DFT results

Crystal & Space group & Case & Theory & Remark & Specific surface energy [J m-2] \\
\hline
(100)-oriented ScZrIn surface & I4mm, No. 107 & 4.9 Å thick layer & DFT-PBEsol & - & 1.61 \\
(001)-oriented BaTiO$_{3}$ surface & P2$_{1}$/m, No. 11 & 12.6 Å thick layer & rigid-ion Morse (force field) & - & 0.44 \\
(100)-oriented FePtCu surface & Imm2, No. 44 & 6.7 Å thick layer & DFT-PBEsol & - & 2.28 \\
YPd2Sn & P63/mmc & (10-10) surface, 3.9 Å film & PET-MAD-S 1.6 (machine-learned potential) & - & 1.67 \\
PtAg3 & C2/m & (010) surface, 4.2 Å film & hybrid DFT (HSE06) & doubtful: it includes the strain energy of another functional's geometry & 1.15 \\
(100)-oriented BaCu$_{2}$Sb$_{2}$ surface & P4/nmm, No. 129 & 9.3 Å thick layer & r2SCAN+SOC & doubtful: it includes the strain energy of another functional's geometry & 0.64 \\
(11$\bar{2}$0)-oriented ordered Ba$_{0.5}$Ca$_{0.5}$Ni$_{2}$Ge surface & P$\bar{6}$m2, No. 187 & 6.1 Å thick layer & r2SCAN+rVV10 & doubtful: it includes the strain energy of another functional's geometry & 1.36 \\
TeO2 & Fdd2 & (010) surface, 10.6 Å film & PBEsol+D3(BJ) & doubtful: it includes the strain energy of another functional's geometry & 0.87 \\
Pd8GaGe2 & Immm & (001) surface, 11.6 Å film & DFT-PBEsol & - & 1.61 \\
CeCuOTe & P4/nmm & (100) surface, 4.0 Å film & DFT (r2SCAN) & - & 0.52 \\
(110)-oriented HfAuAg surface & P4/mmm, No. 123 & 5.0 Å thick layer & DFT-PBEsol & - & 1.33 \\
(100)-oriented BaWFeP$_{2}$ surface & I$\bar{4}$m2, No. 119 & 5.8 Å thick layer & DFT-PBEsol & - & 1.60 \\